* wurtzite ZnO, vacancy on the Zn sublattice next to H in an interstitial position, charge +1, spin 1, about Cs symmetry, nucleus: Zn with 4 O at 1.94 to 2.01 Å, 2.01 Å from the atom with the most spin, mean of 2 alike, the lower in isotropic coupling's size of 2 such: PBEsol on HSE06 geometries C$_{Q}$(⁶⁷Zn) 10.9 MHz, spin density integrated over the atom's Voronoi cell 0.017 electrons